Calculated properties

Within r2SCAN+rVV10, the previously adsorbate-free (10-10) face of GaN loaded with 3.0 HBr per square nanometer (simulation cell with a 0.99 nm² cross-section parallel to the surface) (remark: from a provisional projection) is found to have a mean Br-Ga ICOHP for added Br bonded to 1 Ga of -6.40 eV and an average Br–Ga ICOBI of added Br atoms coordinated to 1 Ga of 0.89.